First-principles data

- Mg₃Si₂ (#127), germanium dopant on a silicon site, 1 in 16: r2SCAN+SOC (remark: doubtful: it includes the strain energy of another functional's geometry) substitution energy -0.3 eV
- hexagonal WSi₂, strontium dopant on a tungsten site, 1 in 9: LAK (remark: doubtful: it includes the strain energy of another functional's geometry) substitution energy 5.4 eV